First-principles data

When near-interface C_Si–H complex in SiO2/Si(001) model 3 (located in Si, interface 1 at a distance of 3.6 Å) is calculated with DFT-r2SCAN (remark: one site in one model; not checked against measurements), the passivation reaction energy (negative if exothermic) exchanging atoms with H2 molecules (Fermi level at mid-gap of Si) is 0.21 eV.
We ran DFT-r2SCAN on a near-interface H-decorated N_C defect in the polar-face SiO2/4H-SiC stack (3.9 Å deep in 4H-SiC, interface 1, Si-face (0001) 4H-SiC/SiO2) (remark: one site in one model; the passivant doesn't stay bonded at the defect; not checked against measurements) and found that its passivation reaction energy (negative if exothermic) exchanging atoms with H2 molecules (Fermi level at mid-gap of 4H-SiC) is 1.53 eV.